Computed values

According to G0W0@ωB97X-D3(BJ)//ωB97X-D3(BJ), gaseous Zr(GeH3)(NMe2)3 (name: tris(dimethylamido)(germyl)zirconium) (remark: not checked against measurements) has an EB of occupied level 7 (numbered from the HOMO, degenerate levels grouped) of 15.2 eV, an EB of occupied level 8 (numbered from the HOMO, degenerate levels grouped) of 15.5 eV, an EB of occupied level 9 (numbered from the HOMO, degenerate levels grouped) of 15.6 eV, an EB of occupied level 10 (numbered from the HOMO, degenerate levels grouped) of 16.1 eV, an EB of occupied level 11 (numbered from the HOMO, degenerate levels grouped) of 16.6 eV and an EB of occupied level 12 (numbered from the HOMO, degenerate levels grouped) of 19.9 eV.
According to LDA on r2SCAN+rVV10 geometries, a wurtzite AlN(0001) capacitor with short-circuited Pt(111) electrodes (8 cation planes thick, fcc Pt strained to fit the film, abrupt single-domain model, with 2/3 N added for each outermost cation at its top interface) (remark: not checked against measurements; an electrode reconstructed; such voltages were far off in lab checks, mostly with the wrong sign) has an internal bias voltage at zero displacement field (top minus bottom electron barrier height) of 0.05 V.
According to LAK on r2SCAN geometries, an H atom (neighbours Zn at 1.62 Å (which has 2 O), Zn at 1.69 Å (3 O); nearest O at 2.67 and 2.75 Å) at an O vacancy holding one H (charge 0; as H on metal; the missing O was bonded to 1 Ga and 2 Zn; nearest metals Zn at 1.2 Å, Ga at 1.7 Å, Zn at 2.5 Å, Zn at 3.3 Å and Ga at 3.4 Å) in amorphous Ga-Zn oxide (Ga:Zn = 1:2) (remark: a learned potential made the glass; it may ionize in a larger cell; this form is never the stable one in HSE06) has an integrated s spin density within the atom's PAW sphere of 0.051 electrons.
At the r²SCAN level, aluminum arsenide [F-43m, No. 216] ([11-2] shear on (111) at fixed hydrostatic p = 4 GPa, other σij relaxed, σ and ε taken with respect to the unsheared state at p) shows a strain perpendicular to the slip plane at a shear strain of 21% of -0.4 %, a strain perpendicular to the slip plane at a shear strain of 24.5% of -0.7 %, a strain perpendicular to the slip plane at a shear strain of 28% of -1.0 %, a strain perpendicular to the slip plane at a shear strain of 31.5% of -1.4 %, a strain perpendicular to the slip plane at a shear strain of 35% of -1.8 % and a strain perpendicular to the slip plane at a shear strain of 38.5% of -2.3 %.
At the r2SCAN+rVV10//rev-vdW-DF2 level, the reaction W(cyclo[CCHCHCHCHCH])* → W* + cyclo[CCHCHCHCHCH]* on Si-terminated tetragonal WSi2(112) precovered with 14.5 Si per nm² (periodic surface cell of 1.24 square nanometres) (remark: this method puts whole depositions too far uphill; the surface itself rearranges; the layer rearranges into a higher form than its reference, and a lower one may exist; an adsorbed state may be short-lived; the layer rearranges into a lower form than its reference; the search may have missed a lower arrangement of the layer) shows a reaction energy with each species adsorbed separately of -0.26 eV.
According to HSE06, N migration by the vacancy mechanism in cubic Y2O3 [Ia-3] (path: the lowest for long-range travel, on O's site, paired with a vacancy of O, charge -1) (remark: not checked against measurements) has a barrier height for migration of 2.21 eV.
According to optB88-vdW//rev-vdW-DF2, the bond scission of adsorbed CH2CCH(CH2)O that gives CH2CH(O)CCH* and H* on iridium (100) (remark: not checked against measurements) has a reaction energy with each species adsorbed separately of -0.25 eV.
At the r²SCAN level, H interstitial in an amorphous In-Ga mixed oxide (In:Ga = 3:1 by moles of metal) (charge -1, H coordinated by Ga at 1.57 Å and In at 2.37 Å, nearest-neighbour O of H at 2.61 Å) (remark: a learned potential made the glass; this method's wavenumbers just missed their lab check) shows a highest harmonic wavenumber of H of 1874 cm-1 and a Bader net charge on hydrogen of -0.43 e.
According to r2SCAN+rVV10, initially bare NiSi(010), in the setting Pnma, whose b is the shortest axis, after adsorbing 10.6 N per nm² (1.13 nm² cell) (remark: a rebuilt layer, which a real surface needn't reach; from a provisional projection; the starting surface has a lower form) has an average ICOHP of uncleaved silicon–nickel back bonds before the surface is modified (raised surface Si with 2 added N attached) of -1.90 eV and an ICOHP on the modified surface averaged over the intact backbonds to Ni neighbors of a raised surface Si bearing 2 added N of -2.16 eV.
According to r2SCAN+rVV10, antipolar orthorhombic (Pbca) ZrO2 with Zn on 3.12% of the cation sites and W on 3.12% of the cation sites (stress-free, one quasi-random Zr30ZnWO64 cell) has an ECN of Zn of 5.9, a mean bond length at Zn sites of 2.157 angstrom, an ECN of Zr of 6.8, a mean bond length at Zr sites of 2.146 angstrom, an ECN of W of 6.6 and a mean bond length at W sites of 1.981 angstrom.
According to r2SCAN+rVV10, the band of the antisymmetric C-H stretch of CH3 bonded to three Mo (the higher in wavenumber of 2 such; one mode per cell) at the reacting site after the step NMe2* → NMe* + CH3* (earlier: NMe2 is adsorbed alone) on bare Mo(110) (1.1 nm² cell) (remark: the product may have lower forms) has a mean bond distance of the stretching bonds of 1.114 angstrom and a Cartesian force constant of the bonded pair projected onto the bond axis of 25.3 eV/Å².
According to r2SCAN with HSE06 band edges + a hydrogenic model with r2SCAN's band mass, Au in an interstitial position (Au_i) in zinc-blende cadmium(II) sulfide [F-43m, No. 216] (optimal growth conditions for doping, Au at 0 eV on a chemical-potential scale where the pure element is 0) (remark: a lower state may be missing; not checked against measurements) has an energy of formation for net charge 0 with the electron chemical potential at the VBM of 2.06 eV.
At the r²SCAN level, an O atom (bonded to 1 Ga and 2 Zn; 2.07 Å from the defect) at interstitial H (charge +1; as a hydroxyl; nearest metals Ga at 2.4 Å, Zn at 2.5 Å, Ga at 2.7 Å, Zn at 2.8 Å and In at 2.9 Å) in amorphous 1:1:2 indium-gallium-zinc oxide (remark: not checked against measurements; a learned potential made the glass; without the cell's charged background, about 0.2 eV higher per unit of positive charge; with the core hole its sign may differ) shows an initial-state ΔBE(O 1s) vs. the O mean in the defect-free film of 0.38 eV and an initial-state contribution to the O 1s binding energy shift, referenced to the same atom with no defect present of 0.45 eV.
According to r2SCAN on HSE06 geometries, Co at a substitutional site (Co_C) in carbon [Fd-3m, No. 227] (charge 0, spin 1/2, about C2v symmetry, nucleus: C with 4 C at 1.51 to 1.55 Å, 2.62 Å from the atom with the most spin, mean of 4 alike) has a ∫(ρ↑ − ρ↓) dV over the atom's Voronoi cell of 0.013 electrons.
At the HSE06 level, the H–B complex (H_i–B_Si) in hafnium orthosilicate [I41/amd, No. 141] (charge +1, spin 1/2, about C1 symmetry, nucleus: O with 1 B at 1.41 Å and 2 Hf at 2.17 to 2.28 Å, 2.44 Å from the atom with the most spin) shows an integrated p spin density inside the atomic PAW sphere of 0.062 electrons.
At the r²SCAN level, a near-interface Ga vacancy, Si3N4 on the polar faces of Al0.25Ga0.75N (depth 3.2 Å into Al0.25Ga0.75N from interface 1 (metal-face Al0.25Ga0.75N(0001)/Si3N4 interface), bonded to 4 N) (remark: one site in one model; one charge is only metastable; a broken-symmetry spin state; the same calculation in HSE06 missed its lab check) shows a thermodynamic charge transition level ε(+1/0) referenced to the Al0.25Ga0.75N valence band maximum of -0.17 eV.
At the r²SCAN level, Ir diffusing by the vacancy mechanism in vanadium mononitride [P-6m2, No. 187] (at a N lattice site with a paired N vacancy, rich limits bounded by the pure elements or by spontaneously forming vacancies, no competing compounds included) (remark: this method missed its lab check; may not be converged with the cell's size; an upper bound; diffusion in real samples may be far faster) shows a V-rich activation energy for diffusion via equilibrium vacancies of 3.47 eV and a N-rich activation energy for diffusion via equilibrium vacancies of 6.18 eV.
At the r²SCAN level, niobium mononitride [Fm-3m, No. 225] (under isotropic tensile stress) (remark: in r2SCAN the structure is unstable, or nearly so, even before it's strained) shows a shortest Nb–N bond length at peak stress among bonds present in the unstrained crystal of 2.56 angstrom and a maximum Nb–N bond length at peak stress (bonds as defined in the unstrained crystal) of 2.56 angstrom.
According to r2SCAN+rVV10, the reaction Ge-O + HCl → Ge-Cl + H-O of one molecule with one Ge-O bond in GeO2 in non-crystalline form (scissile bond of 1.74 Å chosen to give a low-energy product, attacked Ge center 4-fold coordinated by O, departing O 2-fold by Ge with a bond angle of 136°) (remark: a learned potential made the glass; the attacked bond doesn't fully break) has a ΔE_ZPE at the TS (vs. free gas + empty glass) of -0.01 eV and a ZPE-corrected minus uncorrected reaction energy (both measured from the free gas and the empty glass) of 0.14 eV.
At the HSE06 level, an O vacancy with added H and OH near the interface of SiO2 on Si(001) (model 2) (0.8 angstroms inside the silicon from interface 1) (remark: one site in one model; one charge is only metastable; a lower structure may be missing; its rebonding leaves an atom further out short of a bond; this method missed its lab check) shows a thermodynamic transition level ε(0/-1) relative to the Si valence band maximum of 3.22 eV, a thermodynamic transition level ε(0/-2) relative to the Si valence band maximum of 2.28 eV and a thermodynamic transition level ε(-1/-2) relative to the Si valence band maximum of 1.34 eV.
At the rev-vdW-DF2 level, the band of the symmetric C-H stretch of CH2 bonded to C and S (one mode per cell) at the reacting site after the step EtSH → SEt* + H* (EtSH dissociates at a bond to H) on pristine Ru(0001) slab (slab model with a cell area of 1.0 nm²) (remark: not checked against measurements; the product may have lower forms) shows a surface-normal component of the infrared intensity per cell of 0.4 km/mol.
According to DD-PBE0 on HSE06 geometries, a pair made of vanadium incorporated on the Si sublattice and S incorporated on the C sublattice in 4H-silicon carbide (4H polytype, charge 0, spin 3/2, on the quasi-cubic site of C and the quasi-cubic site of Si, about Cs symmetry, nucleus: Si with 4 C at 1.83 to 1.93 Å, 2.68 Å from the atom with the most spin) has a ∫(ρ↑ − ρ↓) dV over the atom's Voronoi cell of 0.036 electrons.
At the RPBE level, Al substituting for Si at the coincidence interface of Si-terminated CoSi2(111) with N-terminated WC-type TaN(0001) (one solute atom per 0.86 nm², matched at 7:12 surface cells, rotated by 10.9°, TaN strained by -2.2% and -2.2%) (remark: the same calculation in r2SCAN missed its lab check; an idealized interface, with no sites tried inside the TaN; a lower structure may exist; the clean interface may be only metastable; the conductor would break within itself first; the fracture surfaces are metastable) shows a ΔW_sep per solute atom (Rice-Wang), solute on the CoSi2 fracture surface, negative for embrittlement of 0.77 eV.
At the LAK ΔSCF on r2SCAN geometries level, an O atom (neighbours Zn at 1.88 Å (which has 4 O), Zn at 1.95 Å (4 O), Zn at 1.99 Å (4 O), Zn at 2.02 Å (4 O); 2.68 Å from the defect) at an O vacancy with one H 2.3 Å away (charge -1; as H on metal; the missing O was bonded to 2 Ga and 1 Zn; the metals nearest to the vacant site are Ga at 1.6 Å, Ga at 1.8 Å, Zn at 2.5 Å, Zn at 2.9 Å and Zn at 3.3 Å) in a-GaZnO (Ga:Zn = 1:5) (remark: not checked against measurements; a learned potential made the glass; metals trap two of the electrons, and in HSE06 such forms are almost never as stable as charge +1; without the cell's charged background, about 0.2 eV higher per unit of positive charge) shows an O 1s XPS binding energy shift vs. the mean over O atoms in the defect-free film of -0.72 eV.
According to rev-vdW-DF2, Al(dmap)(CH3)2 adsorbed on Al/Ni-terminated NiAl(110) precovered with 2.4 dmap per nm² (1.64 nm² cell, dmap: 1-dimethylamino-2-propoxide) (remark: the layer has a lower arrangement that the search missed) has a total net Bader charge summed over the adsorbate atoms of -0.01 e, a change in surface work function after adsorption of -0.19 eV and a top harmonic vibrational frequency of the adsorbed species of 3057 cm-1.
At the r2SCAN+rVV10 level, the reaction Si-O + CH3OH → Si-OCH3 + H-O of one molecule with one Si-O bond in amorphous La2Si2O7 (at one 1.66 Å bond picked as typical, with the attacked Si bonded to 4 O, and the leaving O to 2 Si at an angle of 118° to the bond) (remark: a learned potential made the glass; other bonds change too) shows a ZPVE contribution to the reactant-complex energy (w.r.t. the infinitely separated molecule and glass) of 0.15 eV, a ΔE_ZPE at the TS (vs. free gas + empty glass) of 0.04 eV and a ZPE-corrected minus uncorrected reaction energy (both measured from the free gas and the empty glass) of 0.12 eV.
According to r2SCAN with half a core hole, an O atom (neighbours Ga at 1.85 Å (which has 4 O), Ga at 1.88 Å (4 O), Ga at 1.93 Å (4 O); 2.43 Å from the defect) at an O vacancy (charge +2; the missing O was bonded to 3 Ga; nearest metals Ga at 2.0 Å, Ga at 2.1 Å, Ga at 2.7 Å, Ga at 2.7 Å and Zn at 3.2 Å) in a-GaZnO (Ga:Zn = 5:1) (remark: such values missed their lab check; a learned potential made the glass) has a chemical shift of the O K absorption edge onset vs. the same atom with the defect absent of -0.18 eV and a defect-induced shift of the same atom's O K-edge absorption centroid of -0.14 eV.
According to RPBE on r2SCAN geometries, Ga incorporated on the Hf sublattice (Ga_Hf) in hafnium mononitride [Fm-3m, No. 225] (remark: not checked against measurements) has a dissolution energy of Ga with elemental bulk Ga and Hf as reference states of 4.09 eV.
According to HSE06 ΔSCF on r2SCAN+rVV10 geometries, a C atom (bonded to 2 H, C and Al; one of 3 alike) of intact adsorbed AlEt3 on NH2/NH3-terminated AlN(0001) (3:1, one adsorbate on each top Al atom) (at a coverage of 1.00/nm²) (remark: its lab check passed, but had no case like this; the slab has an unscreened polarization field; the slab's own field lowers the top's lines by roughly 0.55 eV against the substrate's) has a C 1s core-level binding energy (CLBE, from the surface's pre-adsorption vacuum level, aligned to one measured peak) of 287.08 eV.
At the RPBE level, hafnium dioxide [Pca21, No. 29] (polar orthorhombic, axes b < c < a, shear on the (001) plane along [100], other stress components relaxed) (remark: the same calculation in r2SCAN missed its lab check; the functionals may not fail in the same way) shows an ideal shear strength (first maximum of the true stress) of 1.91 GPa.
According to r2SCAN+rVV10//rev-vdW-DF2, dissociation of adsorbed Al(CH3O)(CH3) into adsorbed Al(CH3) and CH3O on the Al-terminated (110) surface of D0₂₃ ZrAl3 (remark: this method puts whole depositions too far uphill) has a reaction energy with each species adsorbed separately of 0.08 eV.
At the rev-vdW-DF2 level, Rh(cyclo[C(CHCH3)CHCHCHCH])(cod) adsorbed on Rh(100) (cod: 1,5-cyclooctadiene) (remark: this method missed its lab check; an adsorbate's ring lies on the surface, and has nearly left its metal; some starts fell apart, so it may be short-lived) shows a formation energy E_f with respect to solid rhodium and gaseous CH4 and H2 of 11.51 eV.